formula & space group & case & theory & remark & result \\
\hline
amorphous oxide with a metal composition of In:Ga:Zn = 1:2:1 & - & O atom (bonded to 1 In, 1 Ga and 1 Zn; 3.05 Å from the defect) at an O vacancy (charge +2; the missing O was bonded to 1 In and 2 Ga; nearest metals Ga at 2.0 Å, In at 2.4 Å, Ga at 3.0 Å, Ga at 3.1 Å and Ga at 3.2 Å) & HSE06 on r²SCAN geometries & such values missed their lab check; a learned potential made the glass & quadrupole coupling C_Q of ¹⁷O 5.57 MHz \\
corundum (Al$_{2}$O$_{3}$) & - & nitrogen at an interstitial site, total spin moment of 2 μB in the +1 charge state and 1 μB in the 0 charge state & r2SCAN & the same atoms are lower as another defect & mass-weighted displacement ΔQ between the charge states (+1/0) 2.99 amu^½ Å; largest displacement of an atom between the charge states (+1/0) 0.46 Å \\
all-amorphous HfO$_{2}$-on-Al$_{2}$O$_{3}$ stack & - & O atom (bonded to 3 Hf at 2.06 to 2.12 Å; 1.5 Å from the defect's centre; 5.9 Å into the amorphous HfO2 from the other interface) at interstitial H (charge +1; 4.7 Å into the amorphous HfO2 from the interface) in a stack & r²SCAN ΔSCF on HSE06 geometries & atoms' shifts narrowly missed their lab check; one small model of the interface & core-level O 1s binding-energy shift (relative to the same atom without the defect) 0.46 eV \\
bare Ag(111) substrate & - & ordered monolayer of the alcohol C8H18O (R-OH → RO* + ½ H2, R = octyl), packing density 5.56 molecules/nm², 2 per supercell & optB88-vdW on rev-vdW-DF2 geometries & not checked against measurements; noisy by about 0.05 eV & work function of the uncoated surface 4.79 eV \\
1L In$_{2}$SSe$_{2}$ (α-In$_{2}$Se$_{3}$ prototype, bottom→top S-In-Se-In-Se) & - & reversed state with the fourfold cation uppermost, in-plane lattice held at the polar value, polar state having the fourfold cation beneath & r²SCAN+rVV10 & not checked against measurements & valence band maximum relative to the vacuum above (at 0.30 of the way from Γ to M) -5.474 eV; conduction band minimum relative to the vacuum above (at Γ) -4.044 eV \\
TaN(100) (cubic, clean, distorted) & - & Sn atom (bonded to 4 N, and to N of the surface) of intact adsorbed Sn(NMe2)4, surface coverage 0.65 nm⁻² & r²SCAN ΔSCF on r²SCAN+rVV10 geometries & its lab check passed, but had no case like this; the thin slab distorts; the surface is metastable, as it has a lower form; the slab is probably too thin, so it may be 0.4 eV off; its calibration, in a metal, may not carry over; at best metastable, as a reacted form is lower & core-level Sn 3d5/2 binding energy (from the Fermi level, calibrated to one measured line) 486.73 eV \\
alpha-Ga$_{2}$O$_{3}$ & - & barium dopant on a gallium site & HSE06 & this charge state isn't settled & distance from the Ba atom to its nearest neighbour, O (charge +2) 2.33 Å; displacement of the Ba atom from the lattice site (charge +2) 0.68 Å; distance from the Ba atom to its nearest neighbour, O (charge +1) 2.31 Å; displacement of the Ba atom from the lattice site (charge +1) 0.57 Å; distance from the Ba atom to its nearest neighbour, O (charge 0) 2.29 Å; displacement of the Ba atom from the lattice site (charge 0) 0.57 Å \\
near-interface Si-O bond (regular, non-defective) in the SiO$_{2}$/GaN(1$\bar{1}$00) stack & - & 1.3 Å into the amorphous SiO2 from interface 1, total charge 0, reaction: Si-O + HF → Si-F + H-O & r2SCAN & one path at one site in one model; only H's modes are counted, with one too many at the saddle; not checked against measurements & zero-point correction to the forward barrier (with hydrogen) -0.041 eV; zero-point correction to the forward barrier (with deuterium) -0.029 eV; zero-point correction to the reverse barrier (with hydrogen) -0.065 eV; zero-point correction to the reverse barrier (with deuterium) -0.046 eV; zero-point correction to the reaction energy (with hydrogen) 0.023 eV; zero-point correction to the reaction energy (with deuterium) 0.017 eV \\
a-InGaZnO$_{4}$ (6.9 OH/nm²) & - & band of the bend of OH bonded to Si (one mode per cell) at the reacting site after the step O-Si(SiCl3)Cl2* + H2O → O-Si(SiCl3)Cl(OH)* + HCl (earlier: Si2Cl6 binds at O-H and loses Cl as HCl; SiCl3 = trichlorosilyl), cell area 1.2 nm² & r²SCAN+rVV10 & such values missed their lab check in r2SCAN+rVV10; one small patch, and a learned potential made the glass; the product may have lower forms & harmonic wavenumber 1156 cm-1; harmonic wavenumber with D in place of H 840 cm-1 \\
amorphous Si$_{3}$N$_{4}$ with one added Ti atom & - & in the +3 charge state, mean over the most stable site of each cell & r2SCAN & a learned potential made the glass; the guest binds to a flaw of the glass in some cells & Bader charge of Ti 1.87 e; net spin moment 1 μB \\
Nb & Im$\bar{3}$m, #229 & vacancy-assisted hafnium migration, Nb-site substitutional–vacancy pair, vacancy also on the Nb site & r2SCAN & not checked against measurements & migration barrier (in all three dimensions) 0.64 eV; top of the highest hop in which the guest moves (above the lowest guest-vacancy pair) 0.42 eV; solute-vacancy binding energy (positive if they attract) 0.35 eV \\
HfO$_{2}$($\bar{1}$11) (monoclinic, clean surface) & - & S atom (bonded to H and C, and to Hf of the surface; donating an H bond to O) of intact adsorbed MeSH, surface coverage 0.76 nm⁻² & r²SCAN ΔSCF on r²SCAN+rVV10 geometries & its lab check passed, but had no case like this; at best metastable, as a reacted form is lower & core-level S 2p3/2 binding energy (from the vacuum level of the adsorbate-free surface, calibrated to one measured line) 168.66 eV \\
AlCl3* dissociation to AlCl2* and Cl* on the Al/Ni-terminated NiAl(110) surface at a preadsorbed CH2CHCH2 coverage of 3.2 nm⁻² & - & slab cell with a surface area of 0.94 nm² & harmonic transition-state theory on optB88-vdW//rev-vdW-DF2 & the same calculation in rev-vdW-DF2 missed its lab check on clean surfaces' barriers; the surface itself rearranges; any barrier to entering the layer is left out; may be too fast, as any rise to the separated fragments isn't counted & log10 of the reaction probability per collision from the gas (300 °C, if the layer doesn't block it) 0.0 \\
GaN & - & vacancy on the nitrogen sublattice adjacent to an indium dopant on a gallium site, charge +2, spin 1/2, about Cs symmetry, nucleus: Ga with 3 N at 1.88 Å, 3.38 Å from the atom with the most spin & DD-PBE0 on HSE06 geometries & - & quadrupole coupling eQVzz/h of ⁶⁹Ga 96.7 MHz; net spin on the atom (in its Voronoi cell) 0.083 electrons \\
amorphous oxide with a metal composition of In:Ga:Zn = 1:3:2 & - & H atom (of a hydroxyl; nearest O at 0.974 and 2.35 Å; its O has Ga at 1.95 Å (which has 5 O), Ga at 1.99 Å (5 O)) at interstitial H (charge +1; as a hydroxyl; nearest metals Ga at 2.5 Å, Ga at 2.5 Å, Ga at 3.3 Å, Zn at 3.4 Å and Ga at 3.5 Å) & HSE06 on r²SCAN geometries & such values missed their lab check, which had only other elements; a learned potential made the glass & quadrupole coupling C_Q of ²H 0.275 MHz; field-gradient asymmetry η 0.10 \\
the aqueous conversion of [La(SO4)2(H2O)7]⁻ (capped square antiprismatic, singlet, ligand bound by 2 sulfuryl O) to [La(SO4)2(H2O)6]⁻ (capped square antiprismatic, singlet, ligand bound by 3 sulfuryl O) & - & balanced by liquid water; ligand, in any protonation state: sulfate & PBE0-D3(BJ)/SMD//B3LYP-D4 with no outer waters & not checked against measurements & standard Gibbs energy change at 25 °C -4.8 kJ/mol \\